DFT results

| formula | space group | system | functional | surface energy of the most stable (100) termination in the Zr-rich limit [J m⁻²] |
|---|---|---|---|---|
| tetragonal Ge1 Sb1 Zr1 | P4/nmm | face: (1 0 0), rich: Zr | DFT (r2SCAN) | 1.04 |